Simulation summary

Within r2SCAN+rVV10, the reaction NH3 → NH2* + H* (dissociative adsorption) on bare Rh(111) (0.99 nm² cell) (remark: r2SCAN+rVV10's magnetism here may be an artefact) is found to have a Bader charge of the reacting N atom at the transition state of -1.00 e and a Bader charge of the reacting H atom at the transition state of 0.15 e.